ωB97M-V//ωB97X-D3(BJ) gives gaseous GeCl4 (name: germanium tetrachloride) a first vertical ionization energy of 12.06 eV.

ωB97M-V//r²SCAN+rVV10 gives the reaction N-H* + MoO2Br2 → N-MoOBr2(OH)* on AlN(0001) fully covered by NH₂ and NH₃ in a 3:1 ratio, one per top Al site (1.00 nm² periodic slab model) (remark: r2SCAN+rVV10 missed its lab check on barriers; a lower path may exist; a proton moves first, over the path's highest saddle; other bonds change too; the polar slab has an unscreened field) a transition-state energy (relative to the separated reactants, after a proton's move) of -0.49 eV.

harmonic transition-state theory on optB88-vdW//rev-vdW-DF2 predicts that CH₃CH₂CH₃(ads) → CH₃CH₂CH₂(ads) + H(ads) on Al₃Sc(111) with mixed Al/Sc termination (remark: the same calculation in rev-vdW-DF2 missed its lab check on barriers) has a base-10 logarithm of the forward reaction rate constant in s⁻¹ at 200 °C of -0.6, a base-10 logarithm of the forward reaction rate constant in s⁻¹ at 300 °C of 1.6, a base-10 logarithm of the forward reaction rate constant in s⁻¹ at 400 °C of 3.2, a log10(k_rev/s⁻¹) at 300 °C, per site at unit coverages of 3.0 and a log10 of the reactive sticking coefficient at 300 °C of -10.0.

rev-vdW-DF2//r²SCAN+rVV10 predicts that the reaction O-H* + Ru(PhEt)(Et-chd) → O-Ru(PhEt)(Et-chd·H)* (Ru(PhEt)(Et-chd) = (1-ethyl-1,4-cyclohexadiene)(ethylbenzene)ruthenium) on amorphous TiO₂ with 4.1 OH/nm² (1.46 nm² periodic slab model) (remark: r2SCAN+rVV10 missed its lab check on barriers; a higher saddle may lie on the way; a lower path may exist; crowded by its periodic images; one patch of a glass that a learned potential made; the saddle covers only part of the step) has an activation energy from the adsorbed state of 0.78 eV.

HSE06 predicts that hydrogen interstitial migration in monoclinic indium gallium zinc oxide (InGaZnO₄) (P2/m) (with its cations ordered, path: the lowest for long-range travel along one line, charge +1) (remark: a rival form or path lies close; not checked against measurements) has a ΔVm (> 0 if the migration barrier rises under compression) of -0.2 Å3, a slope of migration energy vs. tensile biaxial strain in the (001) plane of 48 meV/% and a change in migration barrier per unit tensile strain, uniaxial stress along [100] of 25 meV/%.

harmonic transition-state theory on rev-vdW-DF2 predicts that the reaction CH3C(O)CHCCH* → CH2C(O)CHCCH* + H* on Al/Ir-terminated IrAl(110) (remark: this method missed its lab check on barriers) has a base-10 logarithm of the forward reaction rate constant in s⁻¹ at 200 °C of 3.9, a base-10 logarithm of the forward reaction rate constant in s⁻¹ at 300 °C of 5.4, a base-10 logarithm of the forward reaction rate constant in s⁻¹ at 400 °C of 6.4 and a log10(k_rev/s⁻¹) at 300 °C, per site at unit coverages of 3.7.

DD-PBE0 on HSE06 geometries gives C on Si's site next to interstitial H in beta-Si3N4 (P63/m) (charge 0, spin 1/2, about Cs symmetry, nucleus: Si with 4 N at 1.72 to 1.80 Å, 2.93 Å from the atom with the most spin, mean of 2 alike) (remark: this charge is never the stable one) an atomic spin population (Voronoi partitioning) of 0.022 electrons.

r²SCAN-D4//ωB97X-D3(BJ) predicts that the gas-phase dissociative electron attachment e⁻ + WClBr → WCl + Br⁻ (remark: not checked against measurements; a ground state's spin is unsure) has a 0 K thermochemical threshold energy of 0.62 eV.

HSE06-D3(BJ)//r²SCAN+rVV10 gives the reaction [C6H6N]* + MoCl5 → Cl* + [C6H6N]MoCl4 at a full inhibitor layer of aniline (bound by aniline + OH* → C6H6N* + H2O; 4.2 per nm²) on amorphous HfO₂ with 6.7 OH/nm² (1.19 nm² periodic slab model) (remark: not checked against measurements; one patch of a glass that a learned potential made) a reaction energy from the separated reactants to the adsorbed products of -2.03 eV.

rev-vdW-DF2 gives cyclo[CH2CH2CH2CH2CH2] adsorbed on Rh(211) (remark: this method missed its lab check on binding energies) a ΔG of adsorption at 200 °C and a pressure of 10 Pa, harmonic adsorbate model of 0.46 eV, a ΔG of adsorption at 300 °C and a pressure of 10 Pa, harmonic adsorbate model of 0.70 eV and a ΔG of adsorption at 400 °C and a pressure of 10 Pa, harmonic adsorbate model of 0.94 eV.

RPBE//rev-vdW-DF2 gives Ir(acac)(CO)₂ on Ir(111) (acac: acetylacetonate) (remark: the same calculation in rev-vdW-DF2 missed its lab check on binding energies) a ΔG of adsorption at 200 °C and a pressure of 10 Pa, harmonic adsorbate model of 0.47 eV, a ΔG of adsorption at 300 °C and a pressure of 10 Pa, harmonic adsorbate model of 0.77 eV and a ΔG of adsorption at 400 °C and a pressure of 10 Pa, harmonic adsorbate model of 1.06 eV.

r2SCAN predicts that a Ga atom (bonded to 4 O; to 5 O without the defect; 2.80 Å from the defect) at interstitial H (charge +1; as a hydroxyl; nearest metals Ga at 2.4 Å, In at 2.5 Å, Ga at 2.6 Å, In at 2.7 Å and Ga at 2.8 Å) in a-In-Ga-O (cation ratio In:Ga = 1:2) (remark: such values missed their lab check; a learned potential made the glass; the sign means little, as η is near 1) has a ⁷¹Ga quadrupolar coupling constant C_Q of -19.8 MHz and an asymmetry parameter of the nuclear quadrupole interaction of 0.91.